First-principles data

[rev-vdW-DF2] the reaction SiH2Cl2* → SiHCl2* + H* on Si-terminated NbSi2(10-12) precovered with 7.8 CH3O per nm², 1.53 nm² cell (remark: the saddle has no imaginary mode on a rigid slab; the surface itself rearranges; the layer rearranges into a higher form than its reference, and a lower one may exist): Si-H distance in the transition state (breaking bond) = 1.88 Å, net Bader charge on the adsorbate in the transition state = -0.78 e, zero-point correction to the forward barrier = -0.07 eV
[rev-vdW-DF2] the reaction SiH3N(CH3)2* → SiH2N(CH3)2* + H* on Co/Si-terminated CoSi(100) precovered with 4.3 PF3 per nm², 1.17 nm² cell: Si-H distance in the transition state (breaking bond) = 2.00 Å, magnitude of the transition state's imaginary frequency (rigid slab) = 80 cm-1, net Bader charge on the adsorbate in the transition state = -0.01 e, zero-point correction to the forward barrier = -0.05 eV